{"formula": "Mn2OsVO6", "sg": "P1", "xc": "r2SCAN+U", "maximum local magnetic moment [Bohr magnetons]": 4.03, "μ0M [T]": 0.95, "energy advantage of parallel spin alignment over the best alternative arrangement [meV per magnetic atom]": 15}